Computed values

When LaGa3Al [I4mm] is calculated with PBEsol, the resistivity ρ at 300 K is 25.4 micro-ohm cm.

When VMoIrRh [Pmmm] is calculated with PBEsol, the resistivity ρ at 300 K is 12.7 micro-ohm cm.